When rhombohedral C1 Nb1 Si1 V1 (space group R3m) is calculated with DFT (PBEsol), the formation energy is -0.47 eV per atom.
We ran DFT (PBEsol) on rhombohedral MnS (manganese monosulfide) (space group R-3m) (+1.6% biaxial strain in the (0001) plane) and found that its net magnetic moment is 0.00 μB per atom.
When monoclinic S4 Ta1 W1 (space group P2/m) is calculated with PBE+D3(BJ), the density is 7.615 g/cm³, the mean distance to the nearest neighbour is 2.434 Å, the lattice constant a is 5.617 Å, the lattice constant b is 3.252 Å, the lattice constant c is 11.91 Å and the β of the conventional cell is 98.89 °.
When monoclinic ordered Hf0.5Zr0.5S2 (space group P2/m) (+1% biaxial strain in the (100) plane) is calculated with DFT (PBEsol) (remark: doubtful), the mean electron effective mass is 0.59 electron masses.
We ran PBE+D3(BJ) on HfVPtTe6 (space group P3m1) (+0.75% biaxial strain in the (0001) plane) and found that its density of states within about 0.2 eV of the Fermi level is 0.512 states/eV per atom, its spin polarisation near the Fermi level is 52.04 %, its largest spin moment on one atom is 1.681 μB, its energy relative to the unstrained cell is 0.985 meV/atom and its mean in-plane stress, positive in tension is 0.800 GPa.
We ran PW91 on fcc copper and found that its density of states within about 0.2 eV of the Fermi level is 0.302 states/eV per atom, its mean Fermi velocity is 11.00 10⁵ m/s, its shear modulus (Hill average) is 48.95 GPa, its Young's modulus (Hill average) is 131.3 GPa, its elastic constant C11 is 172.5 GPa and its elastic constant C12 is 121.3 GPa. As measured, Cu (Fm-3m) has a shear modulus of 47 GPa (298 K), a Young's modulus of 120 GPa (293 K, soft), a C11 of 168.4 GPa (cubic, single crystal, 298 K) and a C12 of 121.4 GPa (A1, single crystal, 298 K, adiabatic).
When hexagonal TaP (tantalum phosphide) (space group P-6m2) is calculated with DFT (PBEsol), the elastic constant C33 is 447.9 GPa, the elastic constant C44 is 215.4 GPa, the Poisson's ratio (Hill average) is 0.243, the longitudinal speed of sound in a polycrystal is 5.898 km/s, the transverse speed of sound in a polycrystal is 3.435 km/s and the elastic Debye temperature is 455.1 K.
When Al2InN3 (space group P-3m1) is calculated with DFT (PBEsol), the elastic constant C33 is 531.0 GPa, the elastic constant C44 is 138.1 GPa, the Poisson's ratio (Hill average) is 0.225, the longitudinal speed of sound in a polycrystal is 8.495 km/s, the transverse speed of sound in a polycrystal is 5.060 km/s and the elastic Debye temperature is 782.0 K.
We ran HSE06@PBE on defect chalcopyrite cadmium gallium telluride (+1.5% uniaxial strain along [001]) and found that its computed smallest direct gap is 1.633 eV.
When L12 ScGa3 (space group Pm-3m) is calculated with PBE+SOC, the density of states within about 0.2 eV of the Fermi level is 0.420 states/eV per atom and the mean Fermi velocity is 6.928 10⁵ m/s.
We ran MACE-MPA-0+D3(BJ) (machine-learned potential) on tetragonal ordered HfSn0.5Si0.5O4 (space group I-4m2) and found that its lowest optical phonon at the zone centre (negative if imaginary) is 58.01 cm⁻¹.
When TaCo2Al (space group P4/mmm) is calculated with SevenNet-l3i5 (machine-learned potential) (remark: doubtful: it relaxed to a cell whose proportions differ from the given one's by over 8%), the shear modulus (Hill average) is 54.28 GPa, the Young's modulus (Hill average) is 150.9 GPa, the elastic constant C11 is 308.5 GPa, the elastic constant C12 is 162.6 GPa, the elastic constant C13 is 215.8 GPa and the elastic constant C33 is 254.6 GPa.